First-principles data

With r²SCAN ΔSCF on r²SCAN+rVV10 geometries, we obtain for an N atom (bonded to N, and to Hf of the surface) of intact adsorbed N2 on pristine (001) facet of m-HfO2 (adsorbate coverage of 0.95 per nm²) (remark: not checked against measurements; the surface is metastable, as it has a lower form; less sure, as electrons probably drifted into a level that the hole pulls down) a N 1s core-electron binding energy shift (ΔCEBE) relative to N bound to N in an isolated N2 molecule of -1.38 eV and a final-state term of the N 1s CLS (ref. N bound to N in gas-phase N2) of -2.89 eV. With r²SCAN+rVV10//rev-vdW-DF2, we obtain for NH3* → NH2* + H* on Ir(111) precovered with 1.9 CH2CHCH2/nm² (lateral cell area: 1.03 nm²) (remark: the same calculation in rev-vdW-DF2 missed its lab check on clean surfaces' barriers) a barrier height from the adsorbed reactant to the transition state of 1.27 eV, an E_a,rev (from separately adsorbed products) of 1.09 eV and a ΔE_a,app (covered − clean), with gas-phase reference states of 0.22 eV. With rev-vdW-DF2, we obtain for the reaction NH2* → NH* + H* on Al/Ru-terminated RuAl(110) a N–H distance in the transition state, breaking bond of 1.37 Å, a rigid-slab imaginary frequency at the first-order saddle point, given as a positive number of 1091 1/cm, a net Bader charge on the adsorbate in the activated complex of -0.83 e and a ZPE correction to the forward barrier of -0.18 eV. Calculations on Y_Ti in a-Ti38B25N37 (site-averaged) with r²SCAN (remark: not checked against measurements; a learned potential made the glass; only 2 sites gave a value; sites were chosen for an easy hop of the host's atom) yield a defect-pair binding energy with a neighbouring V_Ti (positive: attractive, negative: repulsive) of 0.81 eV and a vacancy-mechanism activation energy referenced to Ti self-diffusion, ΔE_m − E_b with E_b positive for attraction of -1.59 eV. Calculations on the gas-phase reaction MoH2Cp2 + SiF(OSiH3)3 → MoH2CpF + Si(OSiH3)3(cyclo[CHCHCHCHCH]) (second reactant: a molecular model of a fluoride; surface modeled: silica) with ωB97X-D3(BJ) yield a new Mo–F bond length in the first product of 1.85 Å, a MBO of the newly formed Mo–F bond in product 1 of 0.85, a Hirshfeld charge of Mo in the first product of 0.50 e, a length of the newly formed Si–C bond in the second product of 1.87 Å, a second-product Mayer bond order for the newly created Si–C bond of 0.98 and a Hirshfeld charge of the reaction-site Si atom in the second product of 0.56 e. With r²SCAN, we obtain for Cu substituting for Co at the coincidence interface of Si-terminated CoSi2(111) with N-terminated wurtzite AlN(000-1) (most stable site, one solute atom per 1.10 nm², matched at 9:13 surface cells, rotated by 13.9°, AlN strained by 0.7% and 0.7%) (remark: an idealized interface, with no sites tried inside the AlN) a shortest Cu-N distance from the solute of 2.03 Å, a shortest Cu-Si distance from the solute of 2.32 Å, a Bader charge of the Cu solute of 0.00 e, a Hirshfeld spin moment of the Cu solute of 0.00 μ_B and a Voronoi volume V_V of solute Cu of 14.5 Å3. Calculations on a sulfur dopant on an arsenic site in InAl3As4 (P-43m) (ordered structure, atoms exchanged with the bulk elements) with HSE06 (remark: not checked against measurements) yield a ΔH_f (E_F = E_VBM + E_g/2) of -0.37 eV, a preferred defect charge q with the electron chemical potential at mid-gap of 1 e, a formation energy (charge +1, Fermi level at VBM) of -1.44 eV and a formation energy (charge -1, Fermi level at VBM) of 2.72 eV. With LAK on r²SCAN geometries, we obtain for an In atom (bonded to 5 O; 2.53 Å from the defect) at interstitial H (charge -1; as a hydroxyl; nearest metals In at 2.5 Å, In at 2.6 Å, In at 2.6 Å, Ga at 2.7 Å and Zn at 3.0 Å) in In-Ga-Zn oxide (amorphous, 5:1:3 metal atomic ratio) (remark: such values missed their lab check, which had only other elements; a learned potential made the glass; it may ionize in a larger cell; metals trap two of the electrons, and in HSE06 such forms are almost never as stable as charge +1) an indium-115 quadrupolar coupling C_Q of -250 MHz. Calculations on the reaction Al-N + HCl → Al-Cl + H-N of one molecule with one Al-N bond in glassy Al3O3N (reaction at Al having 2 Al–O and 2 Al–N bonds, cleaving a representative 1.89 Å bond to N that is 4-fold coordinated by Al at 95°, 105° and 127° to the cleaved bond) with r²SCAN+rVV10 (remark: this method missed its lab check on reaction energies; a learned potential made the glass; other bonds change too; the search is unsure in glasses with a metal; the molecule falls apart with no barrier) yield a Gibbs energy of reaction Δ_rG (25 °C, all partial pressures 1 bar) of 2.52 eV, a Gibbs energy of reaction Δ_rG (400 °C, all partial pressures 1 bar) of 3.16 eV and a Gibbs energy of reaction Δ_rG (900 °C, all partial pressures 1 bar) of 3.98 eV. Calculations on the reaction Ti-O + NH3 → Ti-NH2 + H-O of one molecule with one Ti-O bond in amorphous SrTiO3 (at one 1.83 Å bond picked as typical, with the attacked Ti bonded to 5 O, and the leaving O to 2 Ti and 2 Sr at angles of 90°, 94° and 129° to the bond, at the transition state) with r²SCAN+rVV10 (remark: a learned potential made the glass; other bonds change too; the attacked bond doesn't fully break) yield a Bader charge on the attacked Ti atom of 2.24 e, a Bader charge on the leaving O atom of -1.30 e, a net Bader charge on the reacting molecule's N of -1.43 e and a Bader charge of the transferred hydrogen of 0.55 e. With PBE0-D3(BJ)//ωB97X-D3(BJ), we obtain for the reactant complex of the gas-phase ligand exchange CuI + Al(N(CH3)2)3 → Cu(N(CH3)2) + Al(N(CH3)2)2I (singlet) (remark: not checked against measurements) a ΔH(298 K) relative to separated reactants of -156.9 kJ/mol. With r²SCAN+rVV10, we obtain for an yttrium dopant on a cadmium site in Mg3CdTe4 (P-43m) (alloy with an ordered atomic arrangement) a net atomic charge of Y from Bader analysis, defect charge state +1 of 1.87 e. Calculations on an O atom (bonded to N of the surface; accepting an H bond from O) of reacted O3 (split into O2 (on Si) and H2NO (with NH2 from the slab, with no bond to the surface)) on a-Si2N2O terminated by NH2 (1.7 nm⁻²), OH (3.4 nm⁻²) and NH (3.4 nm⁻²) (adsorbate coverage of 0.85 per nm²) with r²SCAN on r²SCAN+rVV10 geometries (remark: one small patch, and a learned potential made the glass; the surface is metastable, as it has a lower form; other products may be lower) yield an initial-state Bader charge of O (no core hole) of -0.39 e. Calculations on a Cl adatom on Au(111) with RPBE (remark: not checked against measurements) yield an energy of adsorption from the free atom (negative for stable adsorption) of -2.120 eV. With r²SCAN+rVV10//rev-vdW-DF2, we obtain for the reaction Rh(cod)(Cp)* + O* → Rh(cyclo[CH2CH2CHCHCH2CHCHCH])(Cp)* + OH* on Rh(111) precovered with 7.6 O per nm² (1.57 nm² cell, cod: 1,5-cyclooctadiene) (remark: the same calculation in rev-vdW-DF2 missed its lab check on clean surfaces' barriers; the layer rearranges into a higher form than its reference, and a lower one may exist; the layer has a lower arrangement that the search missed; the search may have missed a lower arrangement of the layer; the slab's lower magnetic state isn't used) an E_act vs. separately adsorbed reactants of 1.11 eV. With r²SCAN, we obtain for a Zn atom (bonded to 4 O; 3.77 Å from the defect) at an O vacancy holding two H (charge +2; as one H on metal and a hydroxyl; the missing O was bonded to 1 Ga and 2 Zn; nearest metals Ga at 1.7 Å, Zn at 2.1 Å, Zn at 2.1 Å, Zn at 2.9 Å and Zn at 3.8 Å) in amorphous Ga-Zn oxide (Ga:Zn = 1:1) (remark: such values missed their lab check; a learned potential made the glass) a ⁶⁷Zn NMR quadrupolar coupling parameter C_Q of -12.7 MHz and a η_Q of 0.12. Calculations on CC(O)O adsorbed on the Ru(10-15) surface precovered with 14.8 × 10^14 O atoms/cm² (lateral cell area: 1.35 nm²) with rev-vdW-DF2 (remark: the layer rearranges into a higher form than its reference, and a lower one may exist; the search may have missed a lower arrangement of the layer) yield a shortest interfacial C–Ru bond, adsorbate C to surface Ru of 2.07 Å, a shortest interfacial O–Ru bond, adsorbate O to surface Ru of 2.05 Å, a length of the C–C bond in the adsorbed state of 1.53 Å and a longest C–O bond in the adsorbed species of 1.33 Å. With r²SCAN+rVV10, we obtain for the reaction H(g) + CH3* → CH4(g) (abstraction by a radical) at a surface C atom on otherwise hydrogen-terminated diamond(110) (H on an adjacent C, 1.07 nm² surface cell) (remark: this method missed its lab check on barriers) an energy barrier measured from the adsorbed state of 0.77 eV, an apparent activation energy (TS relative to the separated reactants) of 0.74 eV, a reverse activation energy from the adsorbed products of 2.87 eV and an overall energy barrier including desorption (largest rise from any state to a later one) of 0.77 eV. With r²SCAN, we obtain for a gallium vacancy near the interface of Al2SiO5 with the (0001) surface of GaN (at a depth of 3.5 Å in GaN, measured from interface 1 between its Ga face (0001) and Al2SiO5) (remark: one site in one model; the defect moves or rebonds away from this site; includes a wider rearrangement of the stack; the same calculation in HSE06 missed its lab check) an E(+3/+2) − E_V, with E_V of GaN of 0.94 eV, an E(+2/-1) − E_V, with E_V of GaN of 1.34 eV and an E(+2/-2) − E_V, with E_V of GaN of 1.36 eV. Calculations on a zero-bias (short-circuit) wurtzite GaN(0001) capacitor with two SrO-terminated SrNbO3(001) contacts (8 cation planes thick, cubic perovskite SrNbO3 strained to fit the film, abrupt single-domain model, at the interface that the polarization points toward) with r²SCAN+rVV10 (remark: not checked against measurements; an electrode reconstructed) yield a density of atomic contacts across the interface between film-side Ga and electrode-side Sr of 10.1 per nm², a closest Ga(film)···Sr(electrode) contact of 3.31 Å and an average Ga(film)–Sr(electrode) bond length of 3.42 Å. Calculations on a surface As atom (bonded to 3 Ga, and to Ti of the adsorbate; 0.2 Å below the adsorbate-free surface's top heavy atom) beside intact adsorbed Ti(NMe2)4 on bare GaAs (110) substrate (adsorbate coverage of 0.74 per nm²) with PBEsol ΔSCF on r²SCAN+rVV10 geometries (remark: its lab check passed, but had no case like this) yield an E_B(As 3d5/2) − E_B(substrate As 3d5/2) of -0.44 eV. With LDA on r²SCAN+rVV10 geometries, we obtain for Al_Zr–V_O pair at the 180° (010) DW in polar o-phase ZrO2 (Pca2_1) (Pbca-like wall with tetragonal mode reversed and polar layers in registry, q = +1, defect pair at (0, 0, 0) and (-0.25, -0.25, -0.25) in the nonpolar parent cell, 3-fold coordinated O site, one pair per 54 Å² of wall) (remark: not checked against measurements; the defect partly reverses its neighbours; the defect changes its form as the wall passes; uncorrected for its images' field, which can attract the wall) a magnitude of the defect energy difference between the two domains of 0.335 eV. Calculations on the reaction Si-CH3 + CH3OH → Si-OCH3 + CH4 of one molecule with one Si-CH3 bond in organosilicate glass (SiCOH) with CH3/Si = 1 (Si22C22O33H66 model) (at the bond with the lowest-energy activated complex found) with r²SCAN on r²SCAN+rVV10 geometries (remark: barely checked against measurements; the glass is a bond-switching model; probably about 0.2 eV too low, to judge by coupled cluster on molecules) yield a reaction barrier measured from the molecule's most stable state beside the bond of 1.82 eV. With r²SCAN, we obtain for an O atom (bonded to 1 Si at 1.61 Å and 1 Ru at 2.04 Å with an angle of 146°; 2.1 Å from the defect's centre; 2.0 Å into the amorphous SiO2 from the electrode's outer plane) at an O vacancy (3.8 Å into the amorphous SiO2 from the electrode's outer plane) in a stack of amorphous SiO2 between Ru(0001) electrodes with 1.1 more O per nm² (remark: one small model of the interface) a ground-state atoms-in-molecules (AIM) charge on O of -1.44 e and a screening charge (electrons gained) on the core-hole atom in bands within roughly 1 eV of E_F of -0.03.